{"compound": "SnO (tin(II) oxide)", "system": "isolated sheet, uniaxial Δa/a0 = +1%, with a the shortest lattice vector", "method": "DFT (PBEsol)", "strain energy [meV atom⁻¹]": -0.056, "uniaxial membrane stress (negative in compression) [N/m]": -0.067}